Calculated properties

Calculations on the reaction Ru(CH3)Cp(CO)2* + O* → Ru(cyclo[CCHCHCHCH])(CH3)(CO)2* + OH* on Ru(0001) precovered with 10.1 O per nm² (1.59 nm² cell) with rev-vdW-DF2 (remark: this method missed its lab check on clean surfaces' barriers; the clean surface's cell may differ in width; it binds differently on the clean surface) yield an energy of the transition state less that on the clean surface, both relative to the gas of 2.52 eV.
With ωB97X-D3(BJ), we obtain for the ZrHF₃ + SiH₄ → ZrH₂F₂ + SiH₃F TS (ligand exchange, gas phase) (singlet PES) a magnitude of the imaginary frequency of 236 cm-1, a Zr-Si distance (additional bond between the two reactants) of 2.77 Å, a Zr-Si Mayer bond order (additional bond between the two reactants) of 0.32, a Zr-H distance (additional bond between the two reactants) of 2.36 Å, a Zr-H Mayer bond order (additional bond between the two reactants) of 0.15 and a total Hirshfeld charge on the first reactant's atoms of -0.07 e.
Calculations on a slab model of the cubic HfO₂ (111) surface (Fm-3m, free-standing, 5 cation layers) (44 Å² surface cell, 4 H₂O added to each of the top and bottom faces) with r2SCAN+rVV10 (remark: not checked against measurements; the film left that phase as it relaxed, and what it became depends on the search; sensitive to the arrangement of H; the k-mesh can miss a band edge) yield an ionisation energy (mean of both faces) of 5.88 eV and an electron affinity (mean of both faces) of 1.02 eV.
With r²SCAN, we obtain for Zn_i in amorphous Ru₅₀Ta₅₀ (geometry-optimized from the largest cavities, site average) (remark: not checked against measurements; a learned potential made the glass) a solution energy (against bulk Zn) of 0.27 eV.
With r2SCAN+rVV10, we obtain for one Hf atom on free-standing monolayer 1H-WSe2 with a vacancy of one W and three of its Se neighbours (cut from the upper face) (remark: not checked against measurements; the atom falls into the opening, which then holds it; a hop in from further out wasn't calculated; leaving the opening costs more) a barrier to pass through the sheet from where it lands (from above) of 0.00 eV and a barrier to pass through the sheet from where it lands (from below) of 0.00 eV.
With r2SCAN+rVV10, we obtain for a loss peak (mostly the scissor of OH2 bonded to Y) in the infrared difference spectrum (after less before, reacting groups only, field normal to the surface, 20 cm-1 line width) of the step Y-O-H* + HfCl4 → Y-O-HfCl3* + HCl (earlier: YCp3 binds at O-H and loses Cp as CpH, then H2O replaces the grafted group's Cp with OH, releasing CpH (twice)) on Q³ α-cristobalite SiO₂(101) surface (4.9 SiOH nm⁻²) (simulation cell of 1.6 nm²) (remark: not checked against measurements; one OH had gained or lost an atom beforehand, which the equation doesn't show; noisy force constants; the product may have lower forms) an infrared intensity lost (per cell, as that of one line of the same height) of 23 km/mol.
With r²SCAN, we obtain for an O atom (bonded to 1 In, 1 Ga and 1 Zn; 2.27 Å from the defect) at an O vacancy with one H 2.2 Å away (charge -1; as H on metal; the missing O was bonded to 1 In and 2 Ga; the metals nearest to the vacant site are Ga at 1.0 Å, Ga at 1.8 Å, In at 2.7 Å, In at 3.0 Å and Zn at 3.4 Å) in amorphous In-Ga-Zn oxide (In:Ga:Zn = 2:1:1) (remark: such values missed their lab check; a learned potential made the glass; metals trap two of the electrons, and in HSE06 such forms are almost never as stable as charge +1) a quadrupole coupling C_Q of ¹⁷O of 1.91 MHz and a field-gradient asymmetry η of 0.72.
With RPBE//r2SCAN+rVV10, we obtain for the reaction Ti(dmae)* + Hdmae(g) → Ti(dmae)2* + H* (on O) (dmae = 2-dimethylaminoethoxide) at a top Ti atom (originally bonded to 5 O) on clean (101) surface of anatase TiO₂ (cell area 1.55 nm²) (remark: not checked against measurements; crowded by its periodic images) a reaction energy of the ligand's uptake of 0.62 eV.
Calculations on an O atom (bonded to 2 In and 2 Ga; to 1 In and 2 Ga without the defect; 3.28 Å from the defect) at an O vacancy holding one H (charge -1; as H on metal; the missing O was bonded to 2 In and 1 Ga; nearest metals In at 1.9 Å, In at 1.9 Å, Ga at 1.9 Å, In at 3.3 Å and Ga at 3.5 Å) in amorphous In-Ga mixed oxide with a molar In-to-Ga ratio of 1:2 with HSE06 on r2SCAN geometries (remark: such values missed their lab check; a learned potential made the glass; metals trap two of the electrons, and in HSE06 such forms are almost never as stable as charge +1) yield a quadrupole coupling C_Q of ¹⁷O of 4.07 MHz.
With r2SCAN+rVV10, we obtain for the initially clean (100) surface of VN after 6.0 N per nm² have each been replaced by 3 Cl (cell area 0.67 nm²) (remark: a rebuilt layer, which a real surface needn't reach; its electronic state is in doubt) a number of broken back bonds in the cell of 7.
With harmonic transition-state theory on rev-vdW-DF2, we obtain for the reaction RhCl3* → RhCl2* + Cl* on Rh(111) precovered with 5.0 C2H5 per nm² (1.01 nm² cell) (remark: this method missed its lab check on clean surfaces' barriers; an adsorbed state may be short-lived; it may split as it lands; no saddle, and the path may rise further; may be too fast, as any rise to the separated fragments isn't counted) a log10 of the forward rate constant in s⁻¹ (200 °C) of 9.8, a log10 of the forward rate constant in s⁻¹ (300 °C) of 10.3 and a log10 of the forward rate constant in s⁻¹ (400 °C) of 10.6.
With r²SCAN, we obtain for an In atom (with a share of the trapped electrons; neighbours O at 2.13, 2.14 and 2.24 Å; nearest metal In at 2.78 Å; 1.3 Å from the defect) at an O vacancy with one H 2.3 Å away (charge -1; as H on metal; the missing O was bonded to 3 In; the metals nearest to the vacant site are In at 1.3 Å, In at 2.0 Å, In at 2.5 Å, In at 3.7 Å and In at 3.8 Å) in amorphous In-Ga mixed oxide with a molar In-to-Ga ratio of 3:1 (remark: such values missed their lab check, which had only other elements; a learned potential made the glass; the structure isn't a minimum in HSE06; it may ionize in a larger cell; metals trap two of the electrons, and in HSE06 such forms are almost never as stable as charge +1) a quadrupole coupling C_Q of ¹¹⁵In of 260 MHz and a field-gradient asymmetry η of 0.65.
With ωB97M-V//r2SCAN+rVV10, we obtain for the ligand transfer F* + HI → I* + HF, which hands I to a top In atom (originally bonded to 6 F) on InF₃(011̄2) slab (cell area 1.17 nm²) (remark: not checked against measurements) an adsorption energy before reaction (negative if bound) of -0.38 eV, a reaction energy (from the separated reactants to the separated products) of -0.60 eV, a reaction energy (from the separated reactants to the adsorbed products, before desorption) of -1.04 eV and a desorption energy of the gaseous product of 0.44 eV.
Calculations on the reaction NiCp(NO)* → Ni(cyclo[CCHCHCHCH])(NO)* + H* on Ni-terminated δ-Ni2Si(100) (axes b < a < c) precovered with 3.8 Cl per nm² (A = 1.05 nm²) with RPBE//rev-vdW-DF2 (remark: the layer rearranges into a higher form than its reference, and a lower one may exist; no saddle was found on the path) yield an energy of the proposed path's top relative to the gas-phase reactant of 1.11 eV and an energy of the proposed path's top less that on the clean surface, both relative to the gas of 1.23 eV.
Calculations on gaseous Sb(SiH3) (name: (silyl)antimony) with G0W0@ωB97X-D3(BJ)//ωB97X-D3(BJ) (remark: not checked against measurements) yield a binding energy of occupied level 7 (counted from the highest, with levels of like energy grouped) of 18.2 eV and a binding energy of occupied level 8 (counted from the highest, with levels of like energy grouped) of 18.7 eV.
Calculations on C on O's site next to La on Al's site in α-Al2O3 (R-3c) (in its lowest form at each charge) with DD-r2SCAN (remark: the supercell may bias an open shell's anisotropy; not checked against measurements) yield a lowest principal value of the elastic dipole (positive if it expands the crystal) (charge -1, Fermi level at the valence band top) of 24.5 eV, a middle principal value of the elastic dipole (positive if it expands the crystal) (charge -1, Fermi level at the valence band top) of 50.3 eV and a highest principal value of the elastic dipole (positive if it expands the crystal) (charge -1, Fermi level at the valence band top) of 55.0 eV.